First-principles data

## Zn2As2O7 (C2/m)
DFT-r2SCAN results
density: 4.99 g/cm³
energy above the convex hull of competing phases: 10 meV atom⁻¹
cohesive energy: 4.07 eV atom⁻¹

## NbMnSi (P-62m), j: 0.89, double counting: fixed, kelvin: 600
PBEsol+DMFT at 600 K with J = 0.89 eV and a fixed double counting, paramagnetic results
E$_{g}$ (DMFT, paramagnetic): 0.0 eV
largest dynamically screened local magnetic moment along a single axis in the paramagnetic phase (DMFT): 2.4 μ_B
largest unscreened (instantaneous) local moment along one axis within DMFT: 2.91 μ_B

## Rb4BiO3I (P3m1)
r²SCANh results
formation energy: -1.5 eV atom⁻¹

## Sr$_{12}$(O$_{2}$)$_{13}$ (P-1)
DFT-r2SCAN results
volume: 15 Å^3/atom

## Sm$_{7}$Ag$_{33}$In$_{8}$ (R3m)
DFT-r2SCAN results
formation energy: -0.2 eV atom⁻¹

## Ga$_{2}$HfSe$_{4}$ (P3m1)
DFT-r2SCAN results
formation energy: -1.1 eV atom⁻¹

## Si$_{2}$O$_{3}$(SO$_{4}$) (C2)
r²SCAN0 results
formation energy: -2.3 eV atom⁻¹

## Cd3Ni4O8 (R-3m)
DFT-r2SCAN results
density: 6.94 g/cm³
energy above the convex hull of competing phases: 66 meV atom⁻¹
cohesive energy: 4.09 eV atom⁻¹